Simulation summary

Task: estimate the r2SCAN+rVV10//rev-vdW-DF2 result for CH2C(C)O* + O* -> CHC(C)O* + OH* on Mo (321) (remark: the same calculation in rev-vdW-DF2 missed its lab check).
Answer: ETS − EIS, with the reactants adsorbed separately as the initial state 1.33 eV

Q: What does optB88-vdW//rev-vdW-DF2 give for the reaction Ru(dmpd)2* + O* → Ru(CH3C(CH2)CHC(CH2)CH2)(dmpd)* + OH* on Ru(10-15) (dmpd: 2,4-dimethylpentadienyl) (remark: the same calculation in rev-vdW-DF2 missed its lab check; a much lower path may exist)?
A: The ETS − EIS, with the reactants adsorbed separately as the initial state is 2.17 eV.